| Formula | Space group | Case | Method | Remark | Result |
|---|---|---|---|---|---|
| Mg₂Zn₂S₃Te | Cm | - | DFT-PBEsol | doubtful | hole eff. mass (directional harmonic avg.) 0.415 m_e |
| In₃GaAl₂AsSb₅ | P1 | - | DFT-PBEsol | doubtful: the gap is so narrow that the bands may be inverted | hole eff. mass (directional harmonic avg.) 0.047 m_e |
| ScIn2AlN4 | Pm | - | DFT-PBEsol | - | hole eff. mass (directional harmonic avg.) 0.476 m_e; polycrystalline shear modulus in the Voigt-Reuss-Hill approximation 58.27 GPa; modulus of elasticity (Hill average) 154.9 GPa; Poisson's ratio (Hill) 0.329; polycrystalline longitudinal sound velocity 6.516 km/s; S-wave velocity of the polycrystalline material 3.290 km/s |
| CsRb2Na15As6 | P31m | - | DFT-r2SCAN | doubtful: the gap is so narrow that the bands may be inverted | hole eff. mass (directional harmonic avg.) 0.876 m_e |
| Bi₂Te₃ | Pnma | 2D form, 1 ML | r2SCAN+rVV10 | - | hole eff. mass (directional harmonic avg.) 0.797 m_e |
| half-Heusler TiRhSb | - | - | r2SCAN+D3(BJ)-ATM | - | hole eff. mass (directional harmonic avg.) 0.645 m_e |
| Tl2CdGeSe4 | I-42m | - | DFT-PBEsol | - | hole eff. mass (directional harmonic avg.) 0.477 m_e; polycrystalline shear modulus in the Voigt-Reuss-Hill approximation 12.24 GPa; modulus of elasticity (Hill average) 32.36 GPa; C11 44.52 GPa; C12 20.24 GPa; C13 18.59 GPa |
| SnZnSSe | P3m1 | sheet, 2 layers | GLLB-SC | - | hole eff. mass (directional harmonic avg.) 2.266 m_e |
| Al₆P₅Sb | C2 | - | HISS | doubtful | hole eff. mass (directional harmonic avg.) 0.349 m_e |
| HfTeSe₄ | P2/m | 2D form, 2-layer stack | r2SCAN+D3(BJ) | doubtful | hole eff. mass (directional harmonic avg.) 0.403 m_e |
| La₂SeF₂Cl₂ | R3̄m | - | DFT (LDA) | - | hole eff. mass (directional harmonic avg.) 0.904 m_e |
| Mg2VI6 | C2/m | sheet, 2 layers | r2SCAN+rVV10 | - | hole eff. mass (directional harmonic avg.) 3.307 m_e; maximum atom-resolved spin moment 2.790 Bohr magnetons |
| hexagonal perovskite Ba₅Nb₄O₁₅ | - | - | DFT-r2SCAN | doubtful | hole eff. mass (directional harmonic avg.) 2.015 m_e |
| CsRbMg₄Hg₄As₆ | Fmmm | - | DFT-r2SCAN | doubtful | hole eff. mass (directional harmonic avg.) 0.176 m_e |
| Zr₆N₆TeS₂ | P3̄1m | - | r2SCAN+SOC | - | hole eff. mass (directional harmonic avg.) 0.479 m_e; ΔE_mix vs. P3̄m1 Zr₂N₂Te and P3̄m1 Zr₂N₂S 42.37 meV atom⁻¹ |
| Cs₂AgAuCl₄F₂ | Fmmm | - | AM05 | - | hole eff. mass (directional harmonic avg.) 0.721 m_e |
| Cs₈AgAuBr₆ | Immm | - | MS-B86bl | doubtful | hole eff. mass (directional harmonic avg.) 2.913 m_e |
| RbCaBrI2 | P21/m | - | r2SCAN+SOC | - | hole eff. mass (directional harmonic avg.) 1.354 m_e |
| KIBr | C2/m | - | WC | doubtful | hole eff. mass (directional harmonic avg.) 1.626 m_e |
| Al₂SiO₅ | Cmcm | - | DFT-HSE06 | - | hole eff. mass (directional harmonic avg.) 1.877 m_e |
| TlSe-type KInS₂ | - | - | DFT-r2SCAN | - | hole eff. mass (directional harmonic avg.) 1.029 m_e |
| Pb₂ScBiO₆ | R3̄ | - | DFT-HSE06 | - | hole eff. mass (directional harmonic avg.) 1.161 m_e |
| ThTlTe2Br | P21/m | - | r2SCAN+SOC | - | hole eff. mass (directional harmonic avg.) 0.690 m_e |
| BiSeBr | P3m1 | 2D form, 1 ML | DFT (LDA) | - | hole eff. mass (directional harmonic avg.) 0.832 m_e |